monoclinic SbGaTe₃ [P2₁/m]
functional: DFT (LDA)
average volume per atom: 30.2 Å³/atom